Q: What does DFT-HSE06 give for AlAsCl₆ (P3̄)?
A: The computed bandgap is 5.03 eV.

Task: estimate the r2SCAN+rVV10 result for Ta₃SeBr₇ (P3m1).
Answer: computed bandgap 0.95 eV

Task: estimate the DD-RSH-CAM with spin-orbit coupling result for Zn₂H₃(BF₄) (Cm).
Answer: computed bandgap 8.53 eV

Q: What does DFT-r2SCAN give for PtAuAl₄ intermetallic (R3̄m)?
A: The computed bandgap is 0.00 eV.